We ran DFT-LDA on CdHBr in P1 and found that its calculated energy gap is 1.78 eV.
We ran GW (G0W0@r2SCAN) on AgGaSTe in Cc and found that its calculated energy gap is 1.64 eV.
We ran TASK on PNO2F6 in C2/m and found that its calculated energy gap is 4.18 eV.
We ran r2SCAN+SOC on Mg6GaSn in Amm2 and found that its calculated energy gap is 0.00 eV.
We ran r²SCAN on Cd2HgMgS4 in Pmm2 and found that its calculated energy gap is 1.40 eV.
When YGe2 in P21/m is calculated with HSE, the calculated energy gap is 0.00 eV. Experiment gives YGe2 (phase not stated) a band gap of 0 eV (a metal, no gap).
We ran SCAN+rVV10 on Hf2TiRu3Fe3Sn3 in Imm2 (on the lattice of Hf2TiRu3Fe3Ge3) and found that its calculated energy gap is 0.33 eV.
We ran GGA-PBEsol on Sr2AgAuCu2Si4 in C222 and found that its calculated energy gap is 0.00 eV.
When Sc2CaSnO6 in R3 is calculated with DFT-LDA, the calculated energy gap is 3.37 eV.
We ran HISS on CdHgTe2 in Pmm2 and found that its calculated energy gap is 1.00 eV.
We ran r²SCAN on Hf2SnSiO8 in Cmm2 and found that its calculated energy gap is 3.66 eV.
When ZnAl2B6 in P6/mmm is calculated with DFT-LDA, the calculated energy gap is 0.00 eV.